First-principles data

Within r2SCAN meta-GGA, U2RhIn8 (P4/mmm) is found to have a main component Vzz of the EFG tensor at Rh of -1.30 ×10²¹ V/m² and an asymmetry parameter of the electric field gradient at Rh of 0.00.
Cs5Ti2S6 (C2/c) was studied in r2SCAN+rVV10, where its main component Vzz of the EFG tensor at Ti equals -2.58 ×10²¹ V/m², its asymmetry parameter of the electric field gradient at Ti equals 0.24, its magnitude of e²qQ/h at the Ti site equals 15.4 MHz and its max. NQR freq. (Ti) equals 3.28 MHz.
Ba2(BO3)I (P-3m1) was studied in r2SCAN meta-GGA, where its main component Vzz of the EFG tensor at B equals 2.67 ×10²¹ V/m², its asymmetry parameter of the electric field gradient at B equals 0.00, its magnitude of e²qQ/h at the B site equals 2.62 MHz, its max. NQR freq. (B) equals 1.31 MHz, its main component Vzz of the EFG tensor at O equals -4.75 ×10²¹ V/m² and its asymmetry parameter of the electric field gradient at O equals 0.97.
Sc3ZrGe2C2 (P3m1) was studied in r2SCAN meta-GGA, where its main component Vzz of the EFG tensor at Zr equals 1.21 ×10²¹ V/m², its asymmetry parameter of the electric field gradient at Zr equals 0.00, its magnitude of e²qQ/h at the Zr site equals 5.13 MHz and its max. NQR freq. (Zr) equals 1.54 MHz.
BaRuAgP (P4/nmm) was studied in r2SCAN meta-GGA, where its main component Vzz of the EFG tensor at Ba equals -14.2 ×10²¹ V/m², its asymmetry parameter of the electric field gradient at Ba equals 0.00, its magnitude of e²qQ/h at the Ba site equals 80.8 MHz, its max. NQR freq. (Ba) equals 40.4 MHz, its main component Vzz of the EFG tensor at Ru equals 5.98 ×10²¹ V/m² and its asymmetry parameter of the electric field gradient at Ru equals 0.00.
ZrFeNiSi2 (I-4m2) was studied in r2SCAN meta-GGA, where its main component Vzz of the EFG tensor at Zr equals -1.43 ×10²¹ V/m², its asymmetry parameter of the electric field gradient at Zr equals 0.19, its magnitude of e²qQ/h at the Zr site equals 6.07 MHz, its max. NQR freq. (Zr) equals 1.81 MHz, its main component Vzz of the EFG tensor at Fe equals 0.81 ×10²¹ V/m² and its asymmetry parameter of the electric field gradient at Fe equals 0.54.
Within r2SCAN+U+rVV10, KMnSnCl5 (C2/c) is found to have a main component Vzz of the EFG tensor at K of 2.06 ×10²¹ V/m², an asymmetry parameter of the electric field gradient at K of 0.10, a magnitude of e²qQ/h at the K site of 3.01 MHz, a max. NQR freq. (K) of 1.51 MHz, a main component Vzz of the EFG tensor at Mn of 1.78 ×10²¹ V/m² and an asymmetry parameter of the electric field gradient at Mn of 0.59.
Within r2SCAN meta-GGA, Gd3AlO6 (Cmc21) is found to have a main component Vzz of the EFG tensor at Al of -1.34 ×10²¹ V/m², an asymmetry parameter of the electric field gradient at Al of 0.44, a magnitude of e²qQ/h at the Al site of 4.73 MHz and a max. NQR freq. (Al) of 1.37 MHz.